Simulation summary

MgSiO$_{3}$ (magnesium metasilicate) in C2/m was studied in r2SCAN+D3(BJ), where its calculated band gap equals 5.20 eV. Experimentally, MgSiO3 (enstatite, Pbca) has a band gap of 8.8 eV (300 K, normal-incidence specular reflectance).